Formula & Space group & Method & Remark & Energy of formation [eV per atom] \\
\hline
orthorhombic TaCrSe4 & Pmn2_1 & MS2 & doubtful: it includes the strain energy of another functional's geometry & -0.72 \\
CsRbCd2Br6 & Fm-3m & AM05 & - & -1.35 \\